Computed values

According to r²SCAN, L12 Pd3Pt (space group Pm-3m) has an absorption cross section per unit volume of a small sphere in water from 400 to 700 nm of 13 μm²/μm³ and an absorption cross section per unit volume of a small sphere in water from 700 to 1350 nm of 2.5 μm²/μm³. According to r2SCAN+rVV10, LaSn2Sb2 (space group Cmcm) has an absorption cross section per unit volume of a small sphere in water from 400 to 700 nm of 13 μm²/μm³ and an absorption cross section per unit volume of a small sphere in water from 700 to 1350 nm of 3.5 μm²/μm³. At the r²SCAN level, NbRh₆Zn₅ (space group Cmmm) shows an absorption cross section per unit volume of a small sphere in water from 400 to 700 nm of 11 μm²/μm³ and an absorption cross section per unit volume of a small sphere in water from 700 to 1350 nm of 5.2 μm²/μm³. At the r²SCAN level, Rh₃PtGe₄ (space group Pm) shows an absorption cross section per unit volume of a small sphere in water from 400 to 700 nm of 10 μm²/μm³ and an absorption cross section per unit volume of a small sphere in water from 700 to 1350 nm of 3.9 μm²/μm³. At the r²SCAN level, Zr₂CrRh (space group P4/mmm) shows an absorption cross section per unit volume of a small sphere in water from 400 to 700 nm of 14 μm²/μm³ and an absorption cross section per unit volume of a small sphere in water from 700 to 1350 nm of 3.9 μm²/μm³. At the r²SCAN level, Co2Pt3Zn (space group P4/mmm) shows an absorption cross section per unit volume of a small sphere in water from 400 to 700 nm of 13 μm²/μm³ and an absorption cross section per unit volume of a small sphere in water from 700 to 1350 nm of 4.6 μm²/μm³. According to r²SCAN, LaAu₁₁Ga (space group C2/m) has an absorption cross section per unit volume of a small sphere in water from 400 to 700 nm of 22 μm²/μm³ and an absorption cross section per unit volume of a small sphere in water from 700 to 1350 nm of 3.8 μm²/μm³. According to r²SCAN, Ni₅GaAl₂ (space group I4/mmm) has an absorption cross section per unit volume of a small sphere in water from 400 to 700 nm of 25 μm²/μm³ and an absorption cross section per unit volume of a small sphere in water from 700 to 1350 nm of 6.7 μm²/μm³. At the r²SCAN level, LaNi₂SbAs (space group P4/nmm) shows an absorption cross section per unit volume of a small sphere in water from 400 to 700 nm of 18 μm²/μm³ and an absorption cross section per unit volume of a small sphere in water from 700 to 1350 nm of 7.3 μm²/μm³. According to r²SCAN, Pd₄TlSb₂As (space group Imm2) has an absorption cross section per unit volume of a small sphere in water from 400 to 700 nm of 21 μm²/μm³ and an absorption cross section per unit volume of a small sphere in water from 700 to 1350 nm of 4.1 μm²/μm³. According to r²SCAN, Ti3Ru2 (space group P4/mmm) has an absorption cross section per unit volume of a small sphere in water from 400 to 700 nm of 7.7 μm²/μm³ and an absorption cross section per unit volume of a small sphere in water from 700 to 1350 nm of 4.0 μm²/μm³. According to r²SCAN, InTa₃S₆ (space group P6₃/mcm) has an absorption cross section per unit volume of a small sphere in water from 400 to 700 nm of 4.8 μm²/μm³ and an absorption cross section per unit volume of a small sphere in water from 700 to 1350 nm of 6.8 μm²/μm³. At the r²SCAN level, Au₂AgAl (space group P4/mmm) shows an absorption cross section per unit volume of a small sphere in water from 400 to 700 nm of 14 μm²/μm³ and an absorption cross section per unit volume of a small sphere in water from 700 to 1350 nm of 2.5 μm²/μm³. At the r²SCAN level, YCu2As2O4Se2 (space group C2/m) shows an absorption cross section per unit volume of a small sphere in water from 400 to 700 nm of 7.8 μm²/μm³ and an absorption cross section per unit volume of a small sphere in water from 700 to 1350 nm of 2.4 μm²/μm³. At the r²SCAN level, Ag2Au2Zn7 (space group C2/m) shows an absorption cross section per unit volume of a small sphere in water from 400 to 700 nm of 13 μm²/μm³ and an absorption cross section per unit volume of a small sphere in water from 700 to 1350 nm of 2.3 μm²/μm³. At the r²SCAN level, Y₂Pt₄GeSi₃ (space group P-4m2) shows an absorption cross section per unit volume of a small sphere in water from 400 to 700 nm of 20 μm²/μm³ and an absorption cross section per unit volume of a small sphere in water from 700 to 1350 nm of 7.3 μm²/μm³. At the r²SCAN level, SrAl₈ (space group I4/mmm) shows an absorption cross section per unit volume of a small sphere in water from 400 to 700 nm of 5.9 μm²/μm³ and an absorption cross section per unit volume of a small sphere in water from 700 to 1350 nm of 1.9 μm²/μm³. At the r²SCAN level, IrPd₅Al₆ (space group Immm) shows an absorption cross section per unit volume of a small sphere in water from 400 to 700 nm of 32 μm²/μm³ and an absorption cross section per unit volume of a small sphere in water from 700 to 1350 nm of 2.3 μm²/μm³. At the r²SCAN level, Sc₂Mg₂Ag (space group I4/mmm) shows an absorption cross section per unit volume of a small sphere in water from 400 to 700 nm of 24 μm²/μm³ and an absorption cross section per unit volume of a small sphere in water from 700 to 1350 nm of 5.4 μm²/μm³. According to r²SCAN, Ba₂TmReO₆ (space group Fm-3m) has an absorption cross section per unit volume of a small sphere in water from 400 to 700 nm of 0.14 μm²/μm³ and an absorption cross section per unit volume of a small sphere in water from 700 to 1350 nm of 0.94 μm²/μm³. According to r²SCAN, Pd₃CuGe₂ (space group Ibam) has an absorption cross section per unit volume of a small sphere in water from 400 to 700 nm of 19 μm²/μm³ and an absorption cross section per unit volume of a small sphere in water from 700 to 1350 nm of 5.5 μm²/μm³. According to r²SCAN, YSc2RhPd2Sn3 (space group Amm2) has an absorption cross section per unit volume of a small sphere in water from 400 to 700 nm of 12 μm²/μm³ and an absorption cross section per unit volume of a small sphere in water from 700 to 1350 nm of 3.6 μm²/μm³. At the r²SCAN level, Y4Mg3Ag (space group P4/mmm) shows an absorption cross section per unit volume of a small sphere in water from 400 to 700 nm of 22 μm²/μm³ and an absorption cross section per unit volume of a small sphere in water from 700 to 1350 nm of 7.5 μm²/μm³. According to r²SCAN, Y₃IrIn₅ (space group P-62m) has an absorption cross section per unit volume of a small sphere in water from 400 to 700 nm of 12 μm²/μm³ and an absorption cross section per unit volume of a small sphere in water from 700 to 1350 nm of 5.5 μm²/μm³.